Simulation summary

1. niobium disilicide (NbSi2) (P6222), dissolved Ti, rich limits set by the pure elements or spontaneous vacancies, ignoring other compounds: optB86b-vdW on r2SCAN geometries (remark: the same calculation in r2SCAN missed its lab check; this route is in doubt) equilibrium activation energy for diffusion by the Nb vacancy mechanism, relative to its most stable site (Nb-rich limit) 8.20 eV, equilibrium Ea for Nb-vacancy-assisted diffusion from the ground-state site, Si-rich 6.60 eV
2. Nb4N3 (I4/mmm), dissolved Bi, rich limits set by the pure elements or spontaneous vacancies, ignoring other compounds: optB86b-vdW on r2SCAN geometries (remark: the same calculation in r2SCAN missed its lab check; this route is in doubt) equilibrium activation energy for diffusion by the Nb vacancy mechanism, relative to its most stable site (Nb-rich limit) 5.04 eV, equilibrium Ea for Nb-vacancy-assisted diffusion from the ground-state site, N-rich 3.03 eV
3. niobium subnitride (Nb2N) (P-31m), dissolved Ti, rich limits set by the pure elements or spontaneous vacancies, ignoring other compounds: PBEsol on r2SCAN geometries (remark: the same calculation in r2SCAN missed its lab check) equilibrium activation energy for diffusion by the Nb vacancy mechanism, relative to its most stable site (Nb-rich limit) 6.37 eV, equilibrium Ea for Nb-vacancy-assisted diffusion from the ground-state site, N-rich 4.76 eV
4. NbC (Fm-3m), dissolved K, rich limits set by the pure elements or spontaneous vacancies, ignoring other compounds: r2SCAN meta-GGA (remark: this method missed its lab check; may not be converged with the cell's size; this route is in doubt) equilibrium activation energy for diffusion by the Nb vacancy mechanism, relative to its most stable site (Nb-rich limit) 7.02 eV, equilibrium Ea for Nb-vacancy-assisted diffusion from the ground-state site, C-rich 6.95 eV